Calculated properties

[r²SCAN+rVV10] Sn₅Sb₄Te (Immm): Fermi-level density of states = 0.38 per eV per atom
[DFT (r2SCAN)] Ag2Zn5 (R-3m): Fermi-level density of states = 0.20 per eV per atom
[DFT (r2SCAN)] Pd15InSn4 (P4/mmm): Fermi-level density of states = 0.46 per eV per atom
[r²SCAN+rVV10] Cd2InBi5 (Cm): Fermi-level density of states = 0.40 per eV per atom
[DFT (r2SCAN)] CaRuP (P4/nmm): Fermi-level density of states = 0.68 per eV per atom
[DFT (r2SCAN)] Sc₄ZrRh₅ (P4/mmm): Fermi-level density of states = 0.51 per eV per atom
[DFT (r2SCAN)] V₂WCr₆ (R3̄): Fermi-level density of states = 0.75 per eV per atom
[r²SCAN+rVV10] InSn₂GeTe₄ (P2/m): Fermi-level density of states = 0.37 per eV per atom